PBEsol gives WO₂ [Fm3̄m, No. 225] ((001) biaxial strain, ε = -1%) (remark: without LO-TO splitting) a highest optical phonon frequency at Γ of 570 cm^-1.
PBEsol predicts that MnRuCoAl [F-43m] has a net magnetic moment μ of 0.8 Bohr magnetons per atom.